DFT results

Task: estimate the BEEF-vdW result for a (110)-oriented Fe1 Ir1 Rh1 Sc1 surface (F-43m) (6.5 Å thick layer) (remark: doubtful: it includes the strain energy of another functional's geometry).
Answer: surface energy 1.70 J/m2

Q: What does HSE06 hybrid DFT give for a (11-20)-oriented hcp elemental tin surface (10.1 Å thick layer) (remark: doubtful: it includes the strain energy of another functional's geometry)?
A: The surface energy is 0.43 J/m2.
Experimentally, Sn (I41/amd) has a mean surface energy of 0.685 J/m² (at the melting point).